Task: estimate the LAK with a full core hole on r2SCAN geometries result for an O atom (neighbours Zn at 1.89 Å (which has 4 O), Ga at 1.90 Å (5 O), Zn at 1.94 Å (4 O); 3.5 Å from the defect) at an O vacancy (charge 0; the missing O was bonded to 1 Ga and 3 Zn; nearest metals Zn at 1.6 Å, Ga at 1.6 Å, Zn at 2.4 Å, Zn at 2.4 Å and Ga at 3.2 Å) in amorphous Ga-Zn oxide (Ga:Zn = 1:5) (remark: such values missed their lab check; a learned potential made the glass).
Answer: shift of the onset of the O K-edge absorption (relative to the same atom without the defect) -0.36 eV and shift of the centroid of the O K-edge absorption (relative to the same atom without the defect) 0.29 eV

Q: What does r2SCAN with a full core hole give for an O atom (neighbours Zn at 2.06 Å (which has 4 O), In at 2.14 Å (6 O), In at 2.20 Å (5 O), In at 2.22 Å (5 O); 2.68 Å from the defect) at an O vacancy (charge +2; the missing O was bonded to 2 In and 2 Zn; nearest metals Zn at 2.2 Å, In at 2.5 Å, Zn at 2.6 Å, In at 2.7 Å and Zn at 3.6 Å) in amorphous 3:1:1 indium-gallium-zinc oxide (remark: such values missed their lab check; a learned potential made the glass)?
A: The shift of the onset of the O K-edge absorption (relative to the same atom without the defect) is -0.24 eV and the shift of the centroid of the O K-edge absorption (relative to the same atom without the defect) is -0.13 eV.

Q: What does LAK with a full core hole on r2SCAN geometries give for an O atom (neighbours In at 2.10 Å (which has 5 O), In at 2.17 Å (5 O), In at 2.26 Å (6 O), In at 2.35 Å (6 O); 2.31 Å from the defect) at an O vacancy (charge +2; the missing O was bonded to 2 In and 2 Ga; nearest metals In at 2.3 Å, Ga at 2.5 Å, In at 2.6 Å, Ga at 3.0 Å and Ga at 3.3 Å) in InGaZnO4 in a low-density amorphous state at 5.53 g/cm³ (remark: such values missed their lab check; a learned potential made the glass)?
A: The shift of the onset of the O K-edge absorption (relative to the same atom without the defect) is -0.41 eV and the shift of the centroid of the O K-edge absorption (relative to the same atom without the defect) is -0.51 eV.

Task: estimate the r2SCAN with half a core hole result for the O atom (of those within 4 Å) whose 1s level changes most at an O vacancy (charge 0) in In-Ga-O in the amorphous phase (In:Ga at. ratio 1:2) (remark: such values missed their lab check; a learned potential made the glass; some sites may ionize in a larger cell; some sites include a lasting rearrangement of the glass).
Answer: shift of the onset of the O K-edge absorption (relative to the same atom without the defect, highest of 33 sites) 0.63 eV, scatter (1σ) of the shift of the onset of the O K-edge absorption (over 33 sites) 0.36 eV, shift of the onset of the O K-edge absorption (relative to the same atom without the defect, mean over the 4 sites where it's bonded to 3 Ga) -0.42 eV, shift of the onset of the O K-edge absorption (relative to the same atom without the defect, mean over the 9 sites where it's bonded to 2 In and 1 Ga) -0.37 eV, shift of the onset of the O K-edge absorption (relative to the same atom without the defect, mean over the 3 sites where it's bonded to 2 In and 2 Ga) -0.04 eV and shift of the onset of the O K-edge absorption (relative to the same atom without the defect, mean over the 14 sites where it's bonded to 1 In and 2 Ga) -0.28 eV

Q: What does LAK with a full core hole on r2SCAN geometries give for an O atom (of a hydroxyl; neighbours Ga at 2.02 Å (which has 5 O), In at 2.17 Å (6 O), In at 2.21 Å (6 O); H at 0.994 Å; 0.99 Å from the defect) at interstitial H (charge +1; as a hydroxyl; nearest metals Ga at 2.4 Å, Ga at 2.6 Å, Ga at 2.6 Å, In at 2.6 Å and In at 2.9 Å) in amorphous In-Ga-Zn oxide (In:Ga:Zn = 3:2:1) (remark: such values missed their lab check; a learned potential made the glass)?
A: The shift of the onset of the O K-edge absorption (relative to the same atom without the defect) is 2.27 eV and the shift of the centroid of the O K-edge absorption (relative to the same atom without the defect) is 1.31 eV.

Q: What does LAK with a full core hole on r2SCAN geometries give for an O atom (of a hydroxyl; neighbours In at 2.17 Å (which has 6 O), In at 2.21 Å (5 O), In at 2.38 Å (6 O); H at 0.971 Å; 0.97 Å from the defect) at interstitial H (charge +1; as a hydroxyl; nearest metals In at 2.7 Å, In at 2.7 Å, In at 2.7 Å, In at 3.2 Å and In at 3.8 Å) in amorphous In2O3 (remark: such values missed their lab check; a learned potential made the glass; the structure isn't a minimum in HSE06)?
A: The shift of the onset of the O K-edge absorption (relative to the same atom without the defect) is 2.44 eV and the shift of the centroid of the O K-edge absorption (relative to the same atom without the defect) is 0.99 eV.

Q: What does LAK with a full core hole on r2SCAN geometries give for an O atom (neighbours Ga at 1.93 Å (which has 4 O), Zn at 1.97 Å (4 O), In at 2.24 Å (5 O), In at 2.25 Å (4 O); 2.79 Å from the defect) at an O vacancy (charge 0; the missing O was bonded to 1 In and 2 Ga; nearest metals In at 1.1 Å, Ga at 1.5 Å, Ga at 3.2 Å, Ga at 3.3 Å and Ga at 3.4 Å) in amorphous 1:4:1 indium-gallium-zinc oxide (remark: such values missed their lab check; a learned potential made the glass; includes a lasting rearrangement of the glass)?
A: The shift of the onset of the O K-edge absorption (relative to the same atom without the defect) is -0.31 eV and the shift of the centroid of the O K-edge absorption (relative to the same atom without the defect) is -0.21 eV.

Task: estimate the r2SCAN with half a core hole result for an O atom (of a hydroxyl; neighbours In at 2.19 Å (which has 5 O), In at 2.19 Å (6 O), In at 2.25 Å (5 O); H at 0.969 Å; 0.97 Å from the defect) at interstitial H (charge +1; as a hydroxyl; nearest metals In at 2.5 Å, In at 2.6 Å, In at 2.7 Å, Ga at 2.7 Å and Zn at 3.0 Å) in amorphous 5:1:6 indium-gallium-zinc oxide (remark: such values missed their lab check; a learned potential made the glass).
Answer: shift of the onset of the O K-edge absorption (relative to the same atom without the defect) 2.61 eV and shift of the centroid of the O K-edge absorption (relative to the same atom without the defect) 1.38 eV

Q: What does r2SCAN with half a core hole give for an O atom (neighbours Ga at 1.85 Å (which has 4 O), Zn at 2.01 Å (3 O), Zn at 2.07 Å (5 O), Ga at 2.13 Å (5 O); 2.76 Å from the defect) at an O vacancy (charge 0; the missing O was bonded to 1 Ga and 3 Zn; nearest metals Zn at 1.7 Å, Zn at 1.7 Å, Zn at 1.9 Å, Ga at 2.1 Å and Ga at 3.3 Å) in amorphous 1:3:6 indium-gallium-zinc oxide (remark: such values missed their lab check; a learned potential made the glass)?
A: The shift of the onset of the O K-edge absorption (relative to the same atom without the defect) is -0.19 eV and the shift of the centroid of the O K-edge absorption (relative to the same atom without the defect) is -0.20 eV.

Q: What does r2SCAN with a full core hole give for an O atom (neighbours In at 2.07 Å (which has 5 O), In at 2.21 Å (6 O), In at 2.26 Å (6 O), In at 2.51 Å (5 O); 2.67 Å from the defect) at an O vacancy (charge 0; the missing O was bonded to 4 In; nearest metals In at 1.4 Å, In at 2.0 Å, In at 2.4 Å, In at 2.5 Å and Zn at 3.3 Å) in In-Zn-O in the amorphous phase (In:Zn at. ratio 1:1) (remark: such values missed their lab check; a learned potential made the glass)?
A: The shift of the onset of the O K-edge absorption (relative to the same atom without the defect) is -0.39 eV and the shift of the centroid of the O K-edge absorption (relative to the same atom without the defect) is -0.02 eV.

Q: What does r2SCAN with a full core hole give for an O atom (neighbours Ga at 1.88 Å (which has 4 O), Ga at 2.01 Å (4 O), Zn at 2.07 Å (4 O), In at 2.24 Å (5 O); 2.52 Å from the defect) at an O vacancy (charge +2; the missing O was bonded to 2 Ga and 1 Zn; nearest metals Ga at 1.8 Å, Zn at 1.9 Å, Ga at 2.7 Å, Ga at 2.7 Å and Ga at 3.4 Å) in amorphous 2:1:1 indium-gallium-zinc oxide (remark: such values missed their lab check; a learned potential made the glass)?
A: The shift of the onset of the O K-edge absorption (relative to the same atom without the defect) is 0.51 eV and the shift of the centroid of the O K-edge absorption (relative to the same atom without the defect) is -0.43 eV.

Q: What does r2SCAN with a full core hole give for an O atom (of a hydroxyl; neighbours Ga at 1.87 Å (which has 5 O), Ga at 1.94 Å (5 O); H at 0.994 Å; 0.99 Å from the defect) at interstitial H (charge +1; as a hydroxyl; nearest metals Ga at 2.4 Å, Ga at 2.4 Å, Ga at 2.6 Å, Zn at 2.7 Å and Zn at 3.1 Å) in Ga-Zn-O in the amorphous phase (Ga:Zn at. ratio 5:1) (remark: such values missed their lab check; a learned potential made the glass)?
A: The shift of the onset of the O K-edge absorption (relative to the same atom without the defect) is 1.77 eV and the shift of the centroid of the O K-edge absorption (relative to the same atom without the defect) is 1.77 eV.